Relaxed structures from a DFT study of Si on Ga's site at the Ga core of the Lomer edge dislocation in GaAs (F-43m)

They can include metastable forms and reference structures, such as a clean host or a free molecule. Learned potentials proposed many of the starting structures, and made any amorphous part.

The defect in the dipole's cell (As280Ga279Si, charge -1), relaxed in r2SCAN:
560
Lattice="19.9079 -20.1493 -2.0116 19.9108 20.1493 1.9971 0 0 16.0337" pbc="T T T"
As 10.615 -5.332 -0.056
Ga 19.947 -18 -0.009
As 22.045 -16.566 -0.011
As 18.085 -16.49 -0.006
Ga 24.439 -12.291 -0.01
Ga 20.455 -12.242 -0.007
Ga 16.55 -12.143 -0.006
Ga 12.633 -11.986 -0.005
As 26.513 -10.898 -0.012
As 18.537 -10.754 -0.007
As 22.465 -10.809 -0.007
As 10.615 -10.678 -0.003
As 14.638 -10.679 -0.004
Ga 8.612 -6.668 -0.027
Ga 12.618 -6.668 -0.029
Ga 16.52 -6.571 -0.004
Ga 20.385 -6.476 -0.008
Ga 24.398 -6.468 -0.009
Ga 28.489 -6.396 -0.01
Ga 32.563 -6.396 -0.011
As 6.709 -5.226 0.004
As 14.521 -5.226 0.002
As 18.366 -5.036 -0.006
As 22.331 -5.026 -0.009
As 26.372 -4.98 -0.007
As 34.678 -4.979 -0.015
As 30.526 -4.878 -0.011
Ga 9.401 -1.236 0.014
Ga 11.83 -1.236 0.014
Ga 5.543 -0.821 0.002
Ga 15.688 -0.821 -0.001
Ga 1.533 -0.738 0
Ga 19.699 -0.738 -0.007
Ga 23.739 -0.697 -0.006
Ga 37.313 -0.696 -0.016
Ga 27.795 -0.628 -0.011
Ga 33.254 -0.627 -0.011
As 19.548 -19.398 1.995
Ga 18.306 -15.082 1.999
Ga 22.261 -15.143 1.994
As 20.34 -13.661 1.997
As 24.35 -13.747 1.992
As 16.477 -13.516 1.999
Ga 18.54 -9.361 1.997
Ga 22.471 -9.364 1.997
Ga 26.509 -9.408 1.993
Ga 10.615 -9.332 1.996
Ga 14.623 -9.32 1.99
As 8.618 -7.997 1.988
As 12.612 -7.996 1.987
As 16.584 -7.933 2
As 20.479 -7.9 1.997
As 24.477 -7.93 1.995
As 28.508 -7.894 1.994
Ga 10.615 -4.002 1.999
Ga 6.828 -3.86 2.008
Ga 14.403 -3.86 2.006
Ga 18.177 -3.623 2
Ga 22.145 -3.594 1.996
Ga 26.239 -3.519 1.997
Ga 34.811 -3.518 1.99
Ga 30.526 -3.374 1.993
As 8.779 -2.51 2.006
As 12.452 -2.511 2.006
As 5.108 -2.212 2.004
As 16.123 -2.213 2.001
As 20.059 -2.143 1.997
As 24.069 -2.118 1.999
As 36.982 -2.116 1.988
As 28.223 -2.013 1.994
As 32.825 -2.013 1.993
Ga 8.192 1.902 2
Ga 13.041 1.902 1.998
Ga 4.055 2.1 2.004
Ga 17.178 2.1 1.997
Ga 21.195 2.148 1.999
Ga 25.107 2.215 1.995
Ga 35.944 2.215 1.992
Ga 28.79 2.671 1.997
Ga 32.26 2.67 1.99
As 10.617 3.098 1.999
As 6.248 3.458 1.997
As 14.985 3.458 1.994
As 19.097 3.583 1.999
As 23.056 3.659 1.996
As 26.767 3.93 1.996
As 34.283 3.929 1.991
As 30.525 4.27 1.994
Ga 8.604 7.713 2.001
Ga 12.631 7.713 2.001
Ga 16.704 7.857 2
Ga 20.687 7.908 1.996
Ga 24.59 8.007 1.998
Ga 28.508 8.164 1.994
As 10.617 9.233 2.001
As 14.629 9.251 2.001
As 18.676 9.34 1.997
As 22.604 9.396 1.997
As 26.502 9.47 1.997
Ga 24.622 13.579 1.996
Ga 16.744 13.682 1.999
Ga 20.756 13.674 1.997
As 18.811 15.124 1.998
As 22.775 15.114 1.996
Ga 19.945 -17.998 4
As 22.043 -16.564 3.998
As 18.083 -16.488 4.004
Ga 24.44 -12.294 3.998
Ga 20.453 -12.242 4.001
Ga 16.543 -12.134 3.999
Ga 12.631 -11.978 4.002
As 26.513 -10.899 3.997
As 18.536 -10.753 4.001
As 22.466 -10.811 4.001
As 10.615 -10.669 4.003
As 14.632 -10.666 3.997
Ga 8.627 -6.669 4.004
Ga 12.603 -6.668 4.003
Ga 16.511 -6.562 4.004
Ga 20.385 -6.475 4.001
Ga 24.399 -6.468 3.999
Ga 28.489 -6.396 3.998
Ga 32.563 -6.396 3.997
As 10.615 -5.361 3.991
As 6.719 -5.224 4.008
As 14.512 -5.224 4.005
As 18.367 -5.037 4.003
As 22.332 -5.027 4
As 26.373 -4.98 4.001
As 34.677 -4.979 3.994
As 30.526 -4.878 3.997
Ga 9.399 -1.231 4.011
Ga 11.833 -1.232 4.011
Ga 5.544 -0.819 4.008
Ga 15.688 -0.819 4.005
Ga 1.531 -0.737 4.009
Ga 19.702 -0.737 4.002
Ga 23.741 -0.697 4.003
Ga 37.311 -0.695 3.993
Ga 27.796 -0.628 3.998
Ga 33.253 -0.627 3.997
As 7.746 0.528 4.006
As 13.486 0.527 4.005
As 3.673 0.699 4.008
As 17.559 0.699 4.001
As 21.594 0.75 4.004
As 25.613 0.84 3.999
As 35.439 0.841 3.997
As 29.28 1.335 4.001
As 31.769 1.334 3.995
Ga 10.617 4.629 4.005
Ga 6.409 4.904 4.004
Ga 14.824 4.904 4.001
Ga 18.881 5.005 4.003
Ga 22.835 5.067 4.001
Ga 26.677 5.301 4
Ga 34.374 5.3 3.995
Ga 30.526 5.569 3.998
As 8.585 6.204 4.004
As 12.649 6.205 4.003
As 16.791 6.401 4.003
As 20.801 6.489 4
As 24.663 6.634 4.002
As 28.516 6.834 3.999
As 32.535 6.835 3.998
Ga 10.618 10.74 4.005
Ga 14.634 10.741 4.006
Ga 18.671 10.786 4.002
Ga 22.601 10.789 4.001
Ga 26.518 10.829 3.99
As 16.665 12.22 4.003
As 20.662 12.249 4.001
As 24.558 12.216 4.001
As 12.634 12.255 4.005
Ga 22.965 16.526 4.002
Ga 18.997 16.556 4.003
As 21.084 18.007 4.002
As 19.548 -19.399 6.003
Ga 18.302 -15.077 6.006
Ga 22.26 -15.143 6.003
As 20.339 -13.66 6.006
As 24.349 -13.747 6.003
As 16.472 -13.508 6.006
Ga 18.54 -9.359 6.005
Ga 22.472 -9.364 6.005
Ga 26.509 -9.408 6.001
Ga 10.615 -9.329 6.008
Ga 14.629 -9.328 6.008
As 8.607 -8.011 6.009
As 12.623 -8.01 6.008
As 16.584 -7.932 6.006
As 20.481 -7.901 6.005
As 24.478 -7.93 6.003
As 28.509 -7.894 6.002
Ga 10.616 -4.025 6.007
Ga 6.835 -3.858 6.009
Ga 14.397 -3.858 6.008
Ga 18.176 -3.622 6.006
Ga 22.145 -3.594 6.004
Ga 26.24 -3.519 6.005
Ga 34.811 -3.519 5.998
Ga 30.526 -3.374 6.002
As 8.788 -2.515 6.007
As 12.443 -2.516 6.007
As 5.111 -2.213 6.01
As 16.121 -2.213 6.007
As 20.059 -2.143 6.005
As 24.07 -2.118 6.007
As 36.981 -2.117 5.996
As 28.224 -2.013 6.002
As 32.825 -2.013 6.001
Ga 8.186 1.913 6.01
Ga 13.047 1.913 6.008
Ga 4.053 2.102 6.012
Ga 17.18 2.102 6.005
Ga 21.197 2.15 6.008
Ga 25.109 2.216 6.004
Ga 35.943 2.216 6.001
Ga 28.79 2.672 6.006
Ga 32.26 2.671 5.999
As 10.617 3.1 6.009
As 6.243 3.464 6.011
As 14.99 3.464 6.007
As 19.099 3.584 6.008
As 23.057 3.661 6.006
As 26.768 3.932 6.005
As 34.282 3.931 6
As 30.525 4.272 6.003
Ga 8.604 7.711 6.009
Ga 12.631 7.711 6.009
Ga 16.703 7.854 6.008
Ga 20.688 7.908 6.005
Ga 24.597 8.016 6.002
Ga 28.51 8.171 6.001
As 10.617 9.232 6.009
As 14.63 9.25 6.01
As 18.676 9.339 6.005
As 22.605 9.397 6.005
As 26.509 9.483 5.998
Ga 24.631 13.588 6.004
Ga 16.744 13.682 6.007
Ga 20.757 13.674 6.006
As 18.81 15.123 6.007
As 22.775 15.112 6.005
Ga 19.946 -17.999 8.007
As 22.045 -16.566 8.007
As 18.084 -16.489 8.009
Ga 24.438 -12.291 8.006
Ga 20.453 -12.241 8.01
Ga 16.543 -12.134 8.012
Ga 12.63 -11.978 8.014
As 26.512 -10.898 8.005
As 18.535 -10.752 8.009
As 22.464 -10.809 8.009
As 10.615 -10.668 8.015
As 14.632 -10.666 8.017
Ga 8.629 -6.668 8.014
Ga 12.602 -6.667 8.012
Ga 16.512 -6.563 8.01
Ga 20.385 -6.475 8.009
Ga 24.399 -6.468 8.007
Ga 28.489 -6.396 8.006
Ga 32.563 -6.396 8.005
As 10.615 -5.359 8.024
As 6.719 -5.225 8.011
As 14.512 -5.226 8.009
As 18.367 -5.037 8.01
As 22.332 -5.027 8.008
As 26.373 -4.98 8.01
As 34.677 -4.98 8.002
As 30.526 -4.878 8.006
Ga 9.399 -1.231 8.004
Ga 11.833 -1.232 8.004
Ga 5.543 -0.819 8.012
Ga 15.688 -0.819 8.009
Ga 1.531 -0.738 8.016
Ga 19.702 -0.738 8.009
Ga 23.741 -0.697 8.011
Ga 37.311 -0.696 8.001
Ga 27.796 -0.628 8.006
Ga 33.253 -0.627 8.006
As 7.746 0.527 8.012
As 13.486 0.526 8.011
As 3.673 0.699 8.016
As 17.559 0.699 8.009
As 21.593 0.749 8.011
As 25.613 0.84 8.007
As 35.439 0.84 8.005
As 29.28 1.335 8.009
As 31.769 1.334 8.003
Ga 10.617 4.629 8.013
Ga 6.409 4.905 8.017
Ga 14.825 4.904 8.014
Ga 18.882 5.006 8.013
Ga 22.839 5.073 8.008
Ga 26.678 5.305 8.009
Ga 34.372 5.304 8.003
Ga 30.526 5.573 8.006
As 8.585 6.205 8.014
As 12.649 6.205 8.014
As 16.792 6.402 8.014
As 20.802 6.489 8.009
As 24.667 6.642 8.009
As 28.517 6.84 8.007
As 32.534 6.84 8.005
Ga 10.618 10.74 8.013
Ga 14.634 10.741 8.014
Ga 18.67 10.785 8.009
Ga 22.601 10.791 8.009
Ga 26.512 10.821 8.008
As 16.664 12.219 8.011
As 20.66 12.249 8.009
As 24.558 12.217 8.007
As 12.634 12.255 8.013
Ga 22.967 16.527 8.008
Ga 18.997 16.556 8.011
As 21.084 18.006 8.01
As 19.55 -19.399 10.011
Ga 18.306 -15.082 10.014
Ga 22.261 -15.142 10.01
As 20.34 -13.661 10.014
As 24.349 -13.745 10.01
As 16.476 -13.516 10.013
Ga 18.54 -9.361 10.013
Ga 22.471 -9.363 10.014
Ga 26.509 -9.407 10.009
Ga 10.615 -9.332 10.022
Ga 14.623 -9.32 10.024
As 8.618 -7.997 10.03
As 12.612 -7.996 10.028
As 16.584 -7.933 10.013
As 20.479 -7.9 10.014
As 24.477 -7.93 10.012
As 28.508 -7.893 10.01
Ga 10.616 -4.001 10.017
Ga 6.828 -3.86 10.009
Ga 14.404 -3.861 10.007
Ga 18.178 -3.624 10.013
Ga 22.145 -3.594 10.012
Ga 26.239 -3.52 10.014
Ga 34.811 -3.519 10.006
Ga 30.526 -3.374 10.01
As 8.778 -2.51 10.009
As 12.454 -2.512 10.009
As 5.108 -2.213 10.016
As 16.124 -2.213 10.013
As 20.059 -2.143 10.013
As 24.069 -2.118 10.015
As 36.981 -2.117 10.005
As 28.224 -2.013 10.011
As 32.825 -2.013 10.01
Ga 8.191 1.902 10.018
Ga 13.041 1.901 10.017
Ga 4.055 2.1 10.02
Ga 17.178 2.1 10.013
Ga 21.196 2.149 10.015
Ga 25.108 2.216 10.011
Ga 35.943 2.216 10.008
Ga 28.79 2.672 10.013
Ga 32.26 2.671 10.006
As 10.617 3.098 10.019
As 6.248 3.458 10.023
As 14.985 3.457 10.02
As 19.097 3.583 10.017
As 23.056 3.66 10.011
As 26.767 3.932 10.012
As 34.283 3.931 10.006
As 30.525 4.272 10.009
Ga 8.604 7.713 10.017
Ga 12.631 7.713 10.017
Ga 16.704 7.857 10.017
Ga 20.689 7.909 10.013
Ga 24.597 8.016 10.016
Ga 28.511 8.171 10.012
As 10.617 9.233 10.017
As 14.63 9.251 10.018
As 18.677 9.341 10.014
As 22.605 9.398 10.013
As 26.509 9.483 10.017
Ga 24.63 13.587 10.011
Ga 16.744 13.682 10.015
Ga 20.757 13.674 10.013
As 18.81 15.123 10.015
As 22.774 15.112 10.011
Ga 19.947 -17.999 12.016
As 22.044 -16.565 12.014
As 18.085 -16.49 12.018
Ga 24.439 -12.291 12.014
Ga 20.455 -12.242 12.018
Ga 16.55 -12.142 12.017
Ga 12.633 -11.986 12.021
As 26.513 -10.898 12.013
As 18.537 -10.754 12.017
As 22.466 -10.809 12.017
As 10.615 -10.679 12.02
As 14.638 -10.679 12.018
Ga 8.611 -6.667 12.045
Ga 12.619 -6.667 12.043
Ga 16.519 -6.57 12.018
Ga 20.385 -6.475 12.018
Ga 24.398 -6.468 12.016
Ga 28.489 -6.396 12.015
Ga 32.563 -6.396 12.014
As 6.709 -5.224 12.014
As 14.522 -5.225 12.012
As 18.366 -5.036 12.019
As 22.331 -5.026 12.016
As 26.372 -4.98 12.018
As 34.678 -4.979 12.011
As 30.526 -4.878 12.014
Ga 9.4 -1.235 12
Ga 11.831 -1.236 12
Ga 5.542 -0.822 12.018
Ga 15.689 -0.822 12.015
Ga 1.533 -0.737 12.024
Ga 19.699 -0.737 12.016
Ga 23.739 -0.697 12.019
Ga 37.313 -0.695 12.009
Ga 27.795 -0.628 12.014
Ga 33.254 -0.627 12.014
As 7.745 0.52 12.033
As 13.486 0.519 12.031
As 3.675 0.698 12.026
As 17.557 0.698 12.019
As 21.592 0.749 12.02
As 25.612 0.84 12.015
As 35.44 0.841 12.013
As 29.279 1.335 12.017
As 31.769 1.334 12.011
Ga 10.617 4.632 12.019
Ga 6.408 4.908 12.022
Ga 14.825 4.908 12.019
Ga 18.881 5.006 12.02
Ga 22.835 5.068 12.016
Ga 26.677 5.301 12.016
Ga 34.374 5.301 12.011
Ga 30.526 5.569 12.014
As 8.585 6.207 12.022
As 12.649 6.207 12.021
As 16.793 6.403 12.021
As 20.801 6.489 12.017
As 24.663 6.634 12.016
As 28.516 6.835 12.014
As 32.535 6.835 12.012
Ga 10.618 10.741 12.021
Ga 14.634 10.742 12.022
Ga 18.671 10.786 12.018
Ga 22.601 10.789 12.017
Ga 26.518 10.829 12.024
As 16.665 12.22 12.02
As 20.662 12.25 12.018
As 24.558 12.216 12.014
As 12.634 12.255 12.022
Ga 22.965 16.525 12.015
Ga 18.997 16.556 12.019
As 21.083 18.006 12.018
As 10.614 -5.332 12.07
As 19.55 -19.399 14.02
Ga 18.306 -15.082 14.023
Ga 22.261 -15.142 14.019
As 20.34 -13.661 14.022
As 24.349 -13.744 14.019
As 16.477 -13.516 14.022
Ga 18.544 -9.363 14.022
Ga 22.473 -9.364 14.022
Ga 26.51 -9.407 14.018
Ga 10.615 -9.345 14.025
Ga 14.641 -9.342 14.024
As 8.602 -8.03 14.026
As 12.628 -8.03 14.024
As 16.587 -7.935 14.023
As 20.481 -7.901 14.022
As 24.478 -7.93 14.02
As 28.509 -7.893 14.019
Si 10.614 -4.019 14.024
Ga 6.831 -3.891 14.026
Ga 14.4 -3.891 14.024
Ga 18.159 -3.625 14.023
Ga 22.136 -3.594 14.02
Ga 26.236 -3.519 14.022
Ga 34.814 -3.518 14.015
Ga 30.526 -3.374 14.019
As 8.825 -2.561 14.024
As 12.405 -2.563 14.024
As 5.139 -2.212 14.027
As 16.092 -2.213 14.024
As 20.043 -2.144 14.021
As 24.062 -2.118 14.024
As 36.988 -2.117 14.013
As 28.221 -2.013 14.019
As 32.828 -2.013 14.018
Ga 8.19 1.917 14.026
Ga 13.043 1.916 14.025
Ga 4.055 2.101 14.029
Ga 17.178 2.101 14.022
Ga 21.195 2.149 14.024
Ga 25.107 2.215 14.02
Ga 35.944 2.215 14.017
Ga 28.79 2.671 14.022
Ga 32.26 2.67 14.015
As 10.617 3.104 14.025
As 6.244 3.465 14.027
As 14.989 3.464 14.024
As 19.097 3.583 14.025
As 23.056 3.659 14.02
As 26.767 3.931 14.021
As 34.283 3.93 14.015
As 30.525 4.27 14.018
Ga 8.604 7.713 14.026
Ga 12.63 7.713 14.026
Ga 16.703 7.857 14.025
Ga 20.687 7.907 14.021
Ga 24.59 8.007 14.02
Ga 28.508 8.164 14.019
As 10.617 9.233 14.026
As 14.629 9.251 14.026
As 18.676 9.34 14.022
As 22.604 9.396 14.021
As 26.502 9.47 14.018
Ga 24.623 13.58 14.019
Ga 16.744 13.682 14.024
Ga 20.757 13.674 14.023
As 18.811 15.124 14.024
As 22.775 15.113 14.02
As 7.747 0.519 16.019
As 13.485 0.518 16.018
As 3.675 0.698 16.032
As 17.557 0.698 16.025
As 21.591 0.748 16.028
As 25.611 0.84 16.024
As 35.441 0.84 16.021
As 29.279 1.334 16.026
As 31.769 1.334 16.02
Ga 10.617 4.632 16.031
Ga 6.408 4.909 16.032
Ga 14.826 4.908 16.028
Ga 18.881 5.006 16.029
Ga 22.835 5.067 16.025
Ga 26.676 5.3 16.025
Ga 34.375 5.299 16.02
Ga 30.526 5.567 16.023
As 8.585 6.206 16.03
As 12.649 6.207 16.029
As 16.793 6.404 16.03
As 20.801 6.489 16.026
As 24.663 6.634 16.026
As 28.516 6.832 16.023
As 32.535 6.833 16.022
Ga 10.618 10.741 16.03
Ga 14.633 10.741 16.031
Ga 18.669 10.785 16.027
Ga 22.598 10.787 16.026
Ga 26.5 10.807 16.024
As 16.664 12.22 16.028
As 20.66 12.249 16.026
As 24.555 12.214 16.024
As 12.634 12.255 16.03
Ga 22.983 16.524 16.025
Ga 19.006 16.556 16.028
As 21.099 18.005 16.026
